At the PBEsol level, cubic Cs3 H4 K1 (Pm-3m) shows a one-third of the trace of the high-frequency dielectric tensor of 3.192, a direction-averaged n(0) of 1.787 and a birefringence (n_e − n_o) of 0.000.